{"compound": "clean a-InGaZnO4 slab", "system": "C atom (bonded to 3 H and C; 0.6 Å above the adsorbate-free surface's top heavy atom; one of 2 alike) of intact adsorbed AlEt3, coverage = 0.86/nm2", "method": "r²SCAN ΔSCF on r²SCAN+rVV10 geometries", "remark": "its lab check passed, but had no case like this; one small patch, and a learned potential made the glass; at best metastable, as a reacted form is lower", "C 1s core-level binding energy (CLBE, from the surface's pre-adsorption vacuum level, aligned to one measured peak) [eV]": 289.73}
{"compound": "AlN", "system": "C(N), total magnetization (μB): 2 for q = +1, 1 for q = 0", "method": "DD-r²SCAN", "remark": "such values missed their lab check", "E_em for electron capture at q = +1 (vertical, if radiative) [eV]": 4.56, "vertical absorption energy for exciting an electron from the defect at charge 0 to the conduction band [eV]": 6.25, "photon energy of vertical emission on hole capture at charge 0, if radiative [eV]": 0.40, "vertical photoionisation energy for hole release from charge state +1 [eV]": 2.09}
{"compound": "the aqueous cleavage of the Si-N bond of SiF3-NHSiH3 (a cluster model of silicon nitride) by HF with H3O⁺", "system": "3 further explicit waters, etchant at 1 mol/L, its parts already together, associative path", "method": "LC-ωPBE-D3(BJ)/SMD//B3LYP-D4", "remark": "this method missed its lab check", "Gibbs energy change ΔG for forming the prereaction complex from the separated reactants at 25 °C [kJ mol⁻¹]": 25.8, "Gibbs free energy at 25 °C of adduct intermediate Int1 referenced to the infinitely separated reactants [kJ mol⁻¹]": 28.3, "second-intermediate free energy referenced to the free reactants (adduct, 25 °C) [kJ mol⁻¹]": -26.0}
{"compound": "bare (100) face of TiN", "system": "surface Ti atom (bonded to 5 N, and to O of the adsorbate; 0.5 Å above the adsorbate-free surface's top heavy atom) beside adsorbed atomic O, coverage = 0.86/nm2", "method": "PBEsol ΔSCF on r²SCAN+rVV10 geometries", "remark": "its lab check passed, but had no case like this; its calibration, in a metal, may not carry over; a bond of the surface opens", "Ti 2p3/2 XPS peak position on a Fermi-referenced binding-energy scale calibrated with one measured line [eV]": 454.98}
{"compound": "gas-phase dissociative electron attachment e⁻ + NEt3 → NEt2⁻ + C2H5", "system": "parent molecule: triethylamine", "method": "PBE0-D3(BJ)//ωB97X-D3(BJ)", "remark": "not checked against measurements", "thermochemical reaction threshold ΔE(0 K) [eV]": 2.38}
{"compound": "La-doped polar orthorhombic Hf0.5Zr0.5O2 (Pca2₁) with La on 6.25% of cation sites and charge-compensating vacancies on 1.56% of O sites", "system": "(001) film with ε_xx = ε_yy = 0% in the film plane, one Hf15Zr15La2O63 SQS supercell, homogeneous reversal, former spacer layers carrying the polarization afterwards and former polar layers acting as spacers", "method": "r²SCAN", "remark": "not checked against measurements", "end-point energy difference of the switching path (final minus initial) at fixed dopant arrangement [meV per formula unit]": 27.1, "spontaneous polarization P_s (half the switched charge along c) [μC cm⁻²]": 43.3}
{"compound": "ferroelectric orthorhombic HfO2", "system": "v(Hf), charge -1, spin 1/2, about C1 symmetry, nucleus: Hf with 7 O at 2.08 to 2.29 Å, 2.97 Å from the atom with the most spin", "method": "DD-PBE0 on HSE06 geometries", "remark": "the state is in doubt; the electron may be partly the host's own; the isotropic part lacks core polarization", "A_iso(¹⁷⁷Hf) [MHz]": 26.6, "¹⁷⁷Hf dipolar HFC A_dip (A∥ = A_iso + 2A_dip) [MHz]": 3.92}
{"compound": "gaseous triethylphosphine (PEt3)", "system": "C atom (bonded to 3 H and C; one of 3 alike), isolated gas-phase molecule", "method": "r²SCAN on r²SCAN+rVV10 geometries", "C Bader charge (ground state) [e]": 0.10, "final-state partial charge on C from Bader analysis, including the charge of the core hole [e]": -1.08}
{"compound": "breakdown of Ru(PF3)5* into Ru(PF3)4* and PF3* on an Ru(0001) surface carrying a preadsorbed N layer of 3.8 atoms per nm²", "system": "slab cell with a surface area of 1.59 nm²", "method": "rev-vdW-DF2", "remark": "this method missed its lab check on clean surfaces' barriers; the barrier may be too high, as the path starts above the reactants' lowest state; the clean surface's cell may differ in width; the clean surface's value is doubtful; further bonds break past the saddle", "ΔΔE_TS (covered − clean, each vs. gas phase) [eV]": 0.55}
{"compound": "GaN(0001) covered by 3/4 ML NH2 + 1/4 ML NH3 at Ga atop sites", "system": "band of the rock of NH3 bonded to Ga (mixed with the wag of NH2 bonded to Ga; the higher in wavenumber of 2 such; 3 modes per cell), 1.0 nm² per periodic cell", "method": "r²SCAN+rVV10", "remark": "not checked against measurements; the slab has an unscreened polarization field", "surface-normal component of the infrared intensity per cell [km/mol]": 3.4}
{"compound": "the gas-phase dissociative electron attachment e⁻ + SiClBr2 → SiClBr + Br⁻", "method": "r²SCAN-D4//ωB97X-D3(BJ)", "remark": "not checked against measurements", "thermochemical reaction threshold ΔE(0 K) [eV]": -0.85}
{"compound": "H2PO4⁻-assisted hydrolysis of the Si–N bond in Si(OH)3-NHSiH3 (a silicon nitride cluster model) in aqueous solution", "system": "extra explicit waters: 3, etchant: 1 M, mechanism: associative", "method": "ωB97M-V/SMD//B3LYP-D4", "remark": "this method missed its lab check; ωB97M-V's Si-N barriers are far below those from measured etch rates", "Gibbs free energy barrier at 25 °C (largest rise from the reactants or any preceding minimum) [kJ mol⁻¹]": 55.3, "log10 of the Eyring rate constant per bond (s⁻¹) at 25 °C and 1 M etchant": 3.1, "common logarithm of the per-bond second-order rate constant k_2 in L mol⁻¹ s⁻¹ (Eyring theory, 25 °C, infinite dilution)": 3.1}
{"compound": "isolated Te⁰–Re⁰ atom pair", "system": "lowest-lying state found, measured from the free-atom dissociation limit", "method": "scalar-relativistic MP2", "remark": "not checked against measurements; lacks spin-orbit coupling, which matters here", "interatomic potential energy U(r) at r = 1.8 Å [eV]": 6.678, "interatomic potential energy U(r) at r = 2 Å [eV]": 0.804, "interatomic potential energy U(r) at r = 2.2 Å [eV]": -1.726, "interatomic potential energy U(r) at r = 2.4 Å [eV]": -2.247}
{"compound": "Sc-doped m-ZrO2 (P21/c), 6.25 cat% Sc, with 1.56% compensating O vacancies", "system": "film constrained in plane to the (111) net of the polar phase, biaxially strained by -1%, own lowest-energy orientation, alloy modeled by one Zr30Sc2O63 SQS", "method": "r²SCAN+rVV10", "remark": "the monoclinic phase is strongly distorted", "V/N_cation [Å3]": 35.02, "σ_∥ (mean in-plane stress, tensile positive) [GPa]": 0.7}
{"compound": "P on Te's site in free-standing monolayer GaTe", "method": "r²SCAN+rVV10", "remark": "not checked against measurements", "formation energy when neutral (from black P and solid Te) [eV]": 1.13}
{"compound": "gas-phase reaction Ge(tBu)4 → GeH(tBu)3 + Me2C=CH2", "method": "r²SCAN-D4//PBE0-D3(BJ)", "remark": "not checked against measurements", "single-step barrier height in enthalpy at 298 K [kJ mol⁻¹]": 365.2}
{"compound": "N on O's site in amorphous In-Ga-Zn oxide (In:Ga:Zn = 3:2:1)", "system": "at an O site originally bonded to In at 2.08 Å, In at 2.13 Å, In at 2.27 Å", "method": "r²SCAN", "remark": "a learned potential made the glass; not checked against measurements, and a related check on crystals missed; a single hole may be bound too weakly; one site in one model", "(+/0) defect level below the bottom of the conduction band [eV]": 0.59, "(0/−) defect level below the bottom of the conduction band [eV]": 0.73, "(+/0) defect level above the top of the valence band [eV]": 0.71, "(0/−) defect level above the top of the valence band [eV]": 0.57}
{"compound": "RhAl", "space_group": "Pm-3m", "system": "C(i)", "method": "r²SCAN", "remark": "not checked against measurements", "defect formation energy relative to the lowest-energy C site at the Rh-rich limit where a native defect becomes spontaneous [eV]": 0.61, "defect formation energy relative to the lowest-energy C site at the Al-rich limit where a native defect becomes spontaneous [eV]": 1.10, "defect formation energy relative to the lowest-energy C site, with chemical potentials halfway between their extremes [eV]": 0.28}
{"compound": "hydroxylated α-Al2O3(0001) (15.3 bridging OH/nm²)", "system": "intact adsorbed HfF4, coverage = 0.73/nm2", "method": "r²SCAN on r²SCAN+rVV10 geometries", "vacuum level (VL) shift due to the adsorbate, referenced to the adsorbate-free surface [eV]": 2.02}
{"compound": "gaseous ReBr", "system": "name: rhenium monobromide", "method": "ωB97X-D3(BJ)", "remark": "a ground state's spin is unsure", "ZPE [eV]": 0.014, "ω_e [cm-1]": 230}
{"compound": "4H-SiC", "space_group": "P63mc", "system": "Mg on Si's site next to interstitial C, 4H polytype, charge -2, Cs symmetry, atom: the defect's C, with 1 C, 2 Si and 1 Mg as neighbours", "method": "r²SCAN", "highest single-atom vibrational wavenumber with all other atoms frozen [cm-1]": 1243, "Einstein-oscillator wavenumber ν̃_E for one atom vibrating along its second-stiffest axis in an otherwise rigid lattice [cm-1]": 708, "single-atom vibrational frequency in the softest direction with all other atoms frozen [cm-1]": 543}
{"compound": "NbC", "space_group": "Fm-3m", "system": "Cu(C)", "method": "RPBE on r²SCAN geometries", "remark": "not checked against measurements; the ideal crystal is unstable in this method", "defect formation energy of dissolved Cu, carbon chemical potential from diamond, Cu from its bulk [eV]": 2.47}
{"compound": "clean tungsten (110) surface", "system": "reaction [C2H5S]* + Hf(NMe2)4 → NMe2* + [C2H5S]Hf(NMe2)3 (Hf(NMe2)4 = tetrakis(dimethylamido)hafnium) at a full inhibitor layer of diethyl sulfide (bound by Et2S → C2H5S* + C2H5*; 2.7 per nm²), less one molecule per cell,, in-plane cell area 1.48 nm²", "method": "optB88-vdW//r²SCAN+rVV10", "remark": "not checked against measurements; from a constrained structure, not a true saddle; the products lie above the transition state", "TS energy relative to separated reactants [eV]": 0.30}
{"compound": "dissociative ionization of gaseous Ru(OH) to Ru + OH⁺ + 2 e⁻ by electron impact", "method": "PBE0-D3(BJ)//ωB97X-D3(BJ)", "remark": "not checked against measurements; an atom's spin-orbit lowering may be too small", "thermochemical reaction threshold ΔE(0 K) [eV]": 16.15}
{"compound": "Co/Si-terminated CoSi(100) with one Si atom in the outermost plane replaced by C", "method": "BEEF-vdW on rescaled rev-vdW-DF2 geometries", "remark": "the same calculation in rev-vdW-DF2 missed its lab check on pure metals", "impurity segregation energy, E(this site) − E(same site type 4.4 Å deep) [eV]": -1.37}
{"compound": "a-InGaZnO (In:Ga:Zn = 3:1:2)", "system": "O atom (bonded to 2 In, 1 Ga and 1 Zn; 3.75 Å from the defect) at interstitial H (charge -1; as a hydroxyl; nearest metals Zn at 2.3 Å, Zn at 2.5 Å, In at 2.8 Å, In at 2.8 Å and Zn at 2.9 Å)", "method": "r²SCAN", "remark": "not checked against measurements; a learned potential made the glass; it may ionize in a larger cell; metals trap two of the electrons, and in HSE06 such forms are almost never as stable as charge +1; without the cell's charged background, about 0.2 eV higher per unit of positive charge; with the core hole its sign may differ", "initial-state O 1s core-level binding energy shift relative to the O average in the defect-free film [eV]": 0.09, "initial-state contribution to the O 1s binding energy shift, referenced to the same atom with no defect present [eV]": 0.12}
{"compound": "SiGe", "space_group": "F-43m", "system": "primary knock-on germanium atom, PKA coordinated by 4 Si, 144-atom supercell, 0 K, recoil direction [0.32 -0.48 1], 26° from the direction to a bonded neighbor, impact parameter 1.1 Å with the Si atom 2.2 Å ahead, single trajectory, PKA energy 17.2 eV", "method": "HSE06 on r²SCAN geometries", "remark": "not checked against measurements", "trajectory's peak potential energy above that of the defect-free crystal [eV]": 15.46}
{"compound": "beta-Si3N4", "space_group": "P63/m", "system": "Mg on Si's site next to interstitial O, charge -2, atom: N with 1 O at 1.51 Å, 2 Si at 1.71 Å and 1 Mg at 2.02 Å, 1.5 Å from the defect", "method": "PBEsol ΔSCF on r²SCAN geometries", "remark": "such values missed their lab check", "N 1s binding energy shift with respect to the corresponding site in the pristine bulk [eV]": 0.12, "N 1s BE shift referenced to the mean over N sites in the pristine host [eV]": 0.22}
{"compound": "isolated Pd⁰–Tl⁰ atom pair", "system": "head-on approach along the lowest potential curve found, at the stated c.m. energy", "method": "scalar-relativistic r²SCAN", "remark": "not checked against measurements", "r_min(E = 1000 eV) [Å]": 0.754, "r_min(E = 3000 eV) [Å]": 0.554}
{"compound": "W2N", "space_group": "I41/amd", "system": "randomly placed H atoms on N sites, 6.2 per 100 lattice sites, or 19% of the N sites", "method": "GGA-PBEsol", "density [g/cm³]": 17.9, "volume dilatation referred to a perfect lattice of as many sites (uncertain by no less than 0.5 percentage points) [%]": -1.3}
{"compound": "dried a-SiO2 with strained, exposed Si sites and 1.4 free OH/nm²", "system": "BCl3 adsorbed, 1.45 nm² supercell, gas pressure 10 Pa", "method": "transition-state theory on r²SCAN+rVV10", "remark": "not checked against measurements; one patch of a glass that a learned potential made; the slab has a lower form", "log10(θ) at adsorption-desorption equilibrium for the intact molecule, 250 °C, reactions ignored": -7.8}
{"compound": "polar orthorhombic HfO2 with Ti substituting for 6.25% of the cations", "system": "-1% biaxially strained (001) film, disorder represented by a single Hf30Ti2O64 SQS, concerted polarization flip along the tetragonal pathway", "method": "HSE06 on r²SCAN+rVV10 geometries", "remark": "not checked against measurements", "ferroelectric switching energy barrier [meV per formula unit]": 83.0}